DFT results

1. GaTi2SbO8 (P2/m): r2SCANh volume 10.6 Å³ per atom
2. YBiSnO6 (Pna2_1, No. 33): r2SCAN+rVV10 volume 12.9 Å³ per atom